DFT results

Calculations on a (110) slab of WTa4C5 (#139) (8.8 Å film) with DFT-HSE06 yield a work function φ of 3.64 eV. With r2SCAN+SOC, we obtain for a (100) slab of Al8Ru (#139) (12.6 Å film) a DOS within ~0.2 eV of E_F of 0.372 states/eV per atom. Calculations on V(Sr)[0] (6-fold site) in Sr4Te3 (#166) (28-atom cell) with TASK (remark: doubtful: the moment doesn't fit the electron count, so bands are partly filled on this k-mesh) yield a M_tot per cell of 1.773 μB and a largest local spin magnetic moment μ_spin of 0.036 μB. With r2SCAN+D3(BJ), we obtain for a sheet of BiRhBr6 an ionization energy of 6.68 eV. With r2SCAN+SOC, we obtain for Ba3RuFe2O9 (P-3m1) a DOS within ~0.4 eV of E_F of 0.223 states/eV per atom, a largest local spin magnetic moment μ_spin of 3.739 μB and a max. abs. orbital moment on a single atom of 0.018 μB. With DFT-PBEsol, we obtain for a (100) slab of V3Ti (#129) (8.9 Å film) a γ_surf of 2.40 J/m². Calculations on a (010) slab of CuLaO3 (#40) (12.7 Å film) with DFT-HSE06 yield a γ_surf of 0.98 J/m². Calculations on Mo(V) in VSc3O7 (#20) (1 in 4) with DFT-r2SCAN yield a cell parameter a of 7.147 Å, a lattice constant b of 9.834 Å, a cell parameter along the c axis of 6.933 Å, a mean distance between the dopant and its 6 nearest neighbours of 1.893 Å and a change in cell volume per atom of 1.440 %. Calculations on La2AgSi3 (Fmmm) with DFT-r2SCAN yield a cell parameter a of 8.412 Å, a lattice constant b of 8.899 Å and a cell parameter along the c axis of 14.52 Å. Calculations on In4CuIr (#69) with DFT-PBEsol yield a cell parameter a of 9.271 Å, a lattice constant b of 9.281 Å and a cell parameter along the c axis of 10.96 Å. Calculations on V(O)[0] in NiMgO3 (#148) (40-atom cell) with DFT-PBEsol yield an average nearest-neighbor outward relaxation at the defect site of 0.076 Å and a largest atomic shift in the host crystal of 0.203 Å. Calculations on Cl(S) (site 2 of 3) in ReMo3S6Te2 (#25) (16.7% Cl) with rVV10 yield a DOS within ~0.4 eV of E_F of 0.312 states/eV per atom. With DFT-r2SCAN, we obtain for Sb(Hf) (next to 6 Se) in a sheet of ordered Hf0.6Zr0.4S0.8Se1.2 (1 in 6) a cell parameter a of 3.757 Å, a lattice constant b of 16.39 Å, an out-of-plane distance between the outermost atoms of 3.336 Å, a mean distance between the dopant and its 6 nearest neighbours of 2.743 Å and a relative change in area per atom of 1.019 %. Calculations on a (100) slab of ordered MgS0.8Se0.2 (#139) (5.6 Å film) with DFT-HSE06 yield an average distance from each atom to its closest neighbor of 2.551 Å, a z_max − z_min of the slab's atomic positions of 3.935 Å and a min. internuclear distance of 2.488 Å. Calculations on ordered PbSe0.75Te0.25 (#44) with DFT-PBEsol yield a heat of formation of -0.48 eV per atom. With TASK, we obtain for Al(i)[0] in AlCaAsO (#186) (32-atom cell) (remark: doubtful: the moment doesn't fit the electron count, so bands are partly filled on this k-mesh) a M_tot per cell of 0.778 μB and a largest local spin magnetic moment μ_spin of 0.047 μB. Calculations on V(Sr)[0] (site 1 of 2) in Sr2H2BrI (#99) (24-atom cell) with r2SCAN+rVV10 yield a calculated largest eigenvalue gap in the neighborhood of the Fermi level of 4.148 eV and a calculated highest occupied to lowest unoccupied eigenvalue gap of 0.000 eV. Calculations on Sc(Bi) in tetragonal zircon VBiO4 (#141) (1 in 6) with DFT-r2SCAN yield a cell parameter a of 7.242 Å, a cell parameter along the c axis of 6.387 Å, a mean distance between the dopant and its 8 nearest neighbours of 2.313 Å and a change in cell volume per atom of -2.842 %. With HSEsol+SOC, we obtain for a (100) slab of Cs2GeF2Cl4 (#139) (3.5 Å film) a conduction band minimum below the vacuum level of 2.37 eV. Calculations on a (010) slab of CoScP (#62) (9.3 Å film) with r2SCAN-L yield a work function φ of 3.89 eV. With DFT-r2SCAN, we obtain for In2ZnSr2 (#12) a DOS within ~0.4 eV of E_F of 0.620 states/eV per atom. Calculations on Sc(Ga)[0] (site 1 of 2) in GaInScN3 (#8) (36-atom cell, from the pure elements) with PET-OMat-S (machine-learned potential) yield a formation energy of -2.69 eV. With DFT-PBEsol, we obtain for a (110) slab of GaNiCoTi (#216) (8.2 Å film) a net magnetic moment μ of 0.00 Bohr magnetons per atom. Calculations on V(F)[0] (12-fold site) in CuBa2F6 (#64) (36-atom cell) with r2SCAN0 (remark: doubtful: the k-mesh, or the interpolation on it, may be too coarse) yield a calculated highest occupied to lowest unoccupied eigenvalue gap of 0.597 eV.